Computed values

formula  symmetry  functional  remark  calculated E_gap [eV]  measured
Pb2InI5  I4/mcm, No. 140  HSE06  -  2.4  -
Ba2ZnMoO6  Fm-3m, No. 225  HSE06  -  3.6  -
Eu2NF2  P3m1, No. 156  r2SCAN  -  0.0  -
LiSmS2  R-3m, No. 166  HSE06  4f levels left out  2.6  -
Na3Al2(PO4)3  C2/c  r2SCAN  -  6.0  -
wurtzite BeTe  -  HSE06  -  2.9  BeTe (F-43m): band gap 2.8 eV (indirect)
RbI7  P21/c  r2SCAN+rVV10  -  1.0  -
MgCN2  R-3m, No. 166  r2SCAN  -  4.3  -